DFT results

C_Ni defect 0.3 Å beneath the Ni/Si-terminated (111) surface of NiSi, lattice parameters b < a < c, C moves off the lattice site on relaxation by r2SCAN+rVV10 on rescaled rev-vdW-DF2 geometries (remark: the same calculation in rev-vdW-DF2 missed its lab check on pure metals) → substitution energy (C taken from gaseous CH4 minus 2 H2, Ni returned to ferromagnetic solid Ni) 3.44 eV, segregation energy (from the like site 4.0 Å deep, negative if this site is favored) -0.77 eV
C in place of one Ir atom 4.6 Å below the stepped Ir(211) surface, C relaxes off the site by rev-vdW-DF2 (remark: this method missed its lab check on pure metals) → substitution energy (C taken from gaseous CH4 minus 2 H2, Ir returned to solid Ir) 4.30 eV
one As atom filling a single W vacancy 5.1 Å beneath the Si-terminated (112) facet of tetragonal-phase WSi2 by BEEF-vdW on rescaled rev-vdW-DF2 geometries (remark: the same calculation in rev-vdW-DF2 missed its lab check on pure metals) → substitution energy (As taken from gaseous AsH3 minus 3/2 H2, W returned to solid W) 3.70 eV
Ti_Ru substitutional defect in the outermost plane of the stepped Ru(10-15) facet by rev-vdW-DF2 (remark: this method missed its lab check on pure metals) → substitution energy (Ti taken from solid Ti, Ru returned to solid Ru) -1.66 eV, segregation energy (from the like site 3.9 Å deep, negative if this site is favored) -0.44 eV